Simulation summary

r2SCAN run on amorphous In-Ga-Zn oxide (In:Ga:Zn = 1:3:6), Ga atom (bonded to 4 O; 3.40 Å from the defect) at an O vacancy holding one H (charge -1; as H on metal; the missing O was bonded to 2 Ga and 2 Zn; nearest metals Zn at 1.8 Å, Zn at 2.2 Å, Ga at 2.7 Å, Ga at 3.1 Å and Ga at 3.4 Å) (remark: not checked against measurements; a learned potential made the glass; it may ionize in a larger cell; metals trap two of the electrons, and in HSE06 such forms are almost never as stable as charge +1; without the cell's charged background, about 0.2 eV higher per unit of positive charge; with the core hole its sign may differ) finished: Ga 1s binding energy shift in the initial-state approximation, relative to the Ga mean in the pristine film = 0.08 eV, initial-state Ga 1s core-level binding energy shift relative to the same atom in the defect-free structure = -0.09 eV
r2SCAN run on amorphous ternary oxide containing gallium and zinc in a mole ratio of 5 to 1, Ga atom (bonded to 4 O; 3.99 Å from the defect) at an O vacancy holding one H (charge +1; as H on metal; the missing O was bonded to 3 Ga; nearest metals Ga at 1.6 Å, Ga at 1.9 Å, Ga at 3.0 Å, Ga at 3.2 Å and Ga at 3.6 Å) (remark: not checked against measurements; a learned potential made the glass; includes a lasting rearrangement of the glass; without the cell's charged background, about 0.2 eV higher per unit of positive charge; with the core hole its sign may differ) finished: Ga 1s binding energy shift in the initial-state approximation, relative to the Ga mean in the pristine film = 0.22 eV, initial-state Ga 1s core-level binding energy shift relative to the same atom in the defect-free structure = 0.15 eV
r2SCAN run on amorphous ternary oxide containing indium and gallium in a mole ratio of 1 to 5, Ga atom (bonded to 4 O; 3.57 Å from the defect) at an O vacancy (charge 0; the missing O was bonded to 2 In and 2 Ga; nearest metals Ga at 1.0 Å, Ga at 2.2 Å, In at 2.2 Å, In at 2.8 Å and Ga at 3.2 Å) (remark: not checked against measurements; a learned potential made the glass; with the core hole its sign may differ) finished: Ga 1s binding energy shift in the initial-state approximation, relative to the Ga mean in the pristine film = -0.11 eV, initial-state Ga 1s core-level binding energy shift relative to the same atom in the defect-free structure = -0.17 eV
r2SCAN run on amorphous Ga-Zn oxide (Ga:Zn = 2:1), Ga atom (bonded to 4 O; to 5 O without the defect; 1.76 Å from the defect) at an O vacancy (charge 0; the missing O was bonded to 2 Ga and 1 Zn; nearest metals Ga at 1.4 Å, Zn at 1.7 Å, Ga at 1.8 Å, Zn at 3.3 Å and Ga at 3.5 Å) (remark: not checked against measurements; a learned potential made the glass; with the core hole its sign may differ) finished: Ga 1s binding energy shift in the initial-state approximation, relative to the Ga mean in the pristine film = 0.35 eV, initial-state Ga 1s core-level binding energy shift relative to the same atom in the defect-free structure = 0.46 eV
r2SCAN run on amorphous In-Ga oxide (In:Ga = 1:1), Ga atom (neighbours O at 1.81, 1.83, 1.84 and 1.89 Å; nearest metal In at 2.97 Å; 2.3 Å from the defect) at an O vacancy (charge +2; the missing O was bonded to 1 In and 2 Ga; nearest metals Ga at 2.2 Å, Ga at 2.3 Å, In at 2.5 Å, Ga at 2.8 Å and Ga at 3.6 Å) (remark: not checked against measurements; a learned potential made the glass; without the cell's charged background, about 0.2 eV higher per unit of positive charge; with the core hole its sign may differ) finished: Ga 1s binding energy shift in the initial-state approximation, relative to the Ga mean in the pristine film = 0.70 eV, initial-state Ga 1s core-level binding energy shift relative to the same atom in the defect-free structure = 0.78 eV
r2SCAN run on amorphous In-Ga-Zn oxide (In:Ga:Zn = 1:2:1), Ga atom (bonded to 5 O; 3.61 Å from the defect) at an O vacancy (charge 0; the missing O was bonded to 1 In and 3 Ga; nearest metals Ga at 1.4 Å, In at 2.0 Å, Ga at 2.3 Å, Ga at 2.6 Å and Ga at 3.5 Å) (remark: not checked against measurements; a learned potential made the glass; with the core hole its sign may differ) finished: Ga 1s binding energy shift in the initial-state approximation, relative to the Ga mean in the pristine film = 0.31 eV, initial-state Ga 1s core-level binding energy shift relative to the same atom in the defect-free structure = 0.08 eV
r2SCAN run on amorphous ternary oxide containing indium and gallium in a mole ratio of 1 to 2, Ga atom (bonded to 4 O; 2.62 Å from the defect) at interstitial H (charge -1; as H on metal; nearest metals In at 1.8 Å, Ga at 1.9 Å, Ga at 2.6 Å, In at 2.7 Å and Ga at 3.2 Å) (remark: not checked against measurements; a learned potential made the glass; usually not the lowest form at this charge; without the cell's charged background, about 0.2 eV higher per unit of positive charge; with the core hole its sign may differ) finished: Ga 1s binding energy shift in the initial-state approximation, relative to the Ga mean in the pristine film = -0.01 eV, initial-state Ga 1s core-level binding energy shift relative to the same atom in the defect-free structure = 0.05 eV
r2SCAN run on amorphous In-Ga-Zn oxide (In:Ga:Zn = 1:4:1), Ga atom (bonded to 4 O; 3.90 Å from the defect) at an O vacancy (charge +2; the missing O was bonded to 1 In, 1 Ga and 1 Zn; nearest metals Zn at 2.2 Å, In at 2.4 Å, Ga at 2.7 Å, Ga at 3.2 Å and Ga at 3.8 Å) (remark: not checked against measurements; a learned potential made the glass; without the cell's charged background, about 0.2 eV higher per unit of positive charge; with the core hole its sign may differ) finished: Ga 1s binding energy shift in the initial-state approximation, relative to the Ga mean in the pristine film = -0.12 eV, initial-state Ga 1s core-level binding energy shift relative to the same atom in the defect-free structure = -0.17 eV